DFT results

* Sc4SbTeS2 (P2/m): r²SCAN elastic Debye temperature 396.1 K
* CuAu9 (P2/m): PET-OMat-S (machine-learned potential) (remark: doubtful) elastic Debye temperature 116.7 K
* InWO4 (P21/c): GGA-PBEsol elastic Debye temperature 444.3 K
* Al5Cu2Ni2Ru (Amm2): GGA-PBEsol elastic Debye temperature 485.1 K